First-principles data

- wurtzite GaN [P63mc], As on N's site next to F on N's site, charge +1, spin 1/2, about C1 symmetry, nucleus: Ga with 4 N at 1.93 to 1.95 Å, 5.1 Å from the atom with the most spin: HSE06 (remark: this charge is never the stable one) C_Q(⁶⁹Ga) -5.59 MHz, η 0.88, Voronoi spin population of the atom 0.007 electrons, l = 0 projected spin population in the atom's PAW sphere 0.002 electrons, integrated p spin density inside the atomic PAW sphere 0.004 electrons, integrated d spin density inside the atomic PAW sphere 0.002 electrons
- rutile GeO2 [P42/mnm], Si on Ge's site next to a vacancy of Ge, charge -2, spin 1, about C1 symmetry, nucleus: Si with 6 O at 1.76 to 1.81 Å, part of the defect, 5.4 Å from the atom with the most spin: PBEsol on HSE06 geometries Voronoi spin population of the atom -0.008 electrons